compound  space group  system  functional  result
CaIr2B2  Fddd, No. 70  (010) slab, 6.9 Å film  r²SCAN+SOC  electronic DOS in a window of about ±0.2 eV centered on the Fermi energy 0.402 states/eV per atom
Ca4PtAu  P4/mmm  (101) surface, 4.0 Å film  mBEEF  electronic DOS in a window of about ±0.2 eV centered on the Fermi energy 0.697 states/eV per atom
PuIn  P4/mmm, No. 123  -  DFT-LDA  electronic DOS in a window of about ±0.2 eV centered on the Fermi energy 2.505 states/eV per atom; mean carrier speed at the Fermi energy 1.664 10⁵ m/s; spin polarization near the Fermi level 79.43 %; maximum local spin moment 5.112 Bohr magnetons
RuCo2Cu  I-4m2, No. 119  (100) slab, 3.5 Å film  GGA-PBEsol  electronic DOS in a window of about ±0.2 eV centered on the Fermi energy 1.375 states/eV per atom; spin polarization near the Fermi level -14.52 %; maximum local spin moment 1.769 Bohr magnetons